Simulation summary

We ran harmonic transition-state theory on optB88-vdW//rev-vdW-DF2 on the dissociation of adsorbed NHNH into adsorbed NHN and H on Mo(111) (remark: the same calculation in rev-vdW-DF2 missed its lab check on barriers) and found that its log10 k_fwd (s⁻¹) at 200 °C is 6.7, its log10 k_fwd (s⁻¹) at 300 °C is 7.8, its log10 k_fwd (s⁻¹) at 400 °C is 8.6, its log₁₀(k_−1/s⁻¹), reverse step, per site with θ = 1 for each reacting adsorbate, T = 300 °C is 2.4 and its log10 of the reactive uptake coefficient per gas-surface collision at T = 300 °C is 0.0.
When the reaction Ru(tmm)(CO)3* → Ru(CO)3* + tmm* on Ru(0001) precovered with 7.5 NH per nm² (1.59 nm² cell, tmm: trimethylenemethane) is calculated with harmonic transition-state theory on rev-vdW-DF2 (remark: this method missed its lab check on clean surfaces' barriers; the barrier may be too high, as the path starts above the reactants' lowest state; DFT didn't follow the whole path; may be too fast, as any rise to the separated fragments isn't counted), the log10 k_fwd (s⁻¹) at 200 °C is -3.8, the log10 k_fwd (s⁻¹) at 300 °C is -0.8, the log10 k_fwd (s⁻¹) at 400 °C is 1.4 and the log10 of the reactive uptake coefficient at 300 °C, excluding site blocking by the layer is 0.0.
We ran harmonic transition-state theory on r²SCAN+rVV10//rev-vdW-DF2 on the C–H activation step 1,3-CHD(ad) → c-CH2CHCHCHCHCH(ad) + H(ad) on rhodium (111) (chd: 1,3-cyclohexadiene) (remark: the same calculation in rev-vdW-DF2 missed its lab check on barriers; the saddle is mainly another motion than the bond's breaking; the slab's lower magnetic state isn't used) and found that its log10 k_fwd (s⁻¹) at 200 °C is 10.3, its log10 k_fwd (s⁻¹) at 300 °C is 10.8, its log10 k_fwd (s⁻¹) at 400 °C is 11.1, its log₁₀(k_−1/s⁻¹), reverse step, per site with θ = 1 for each reacting adsorbate, T = 300 °C is 3.3 and its log10 of the reactive uptake coefficient per gas-surface collision at T = 300 °C is 0.0.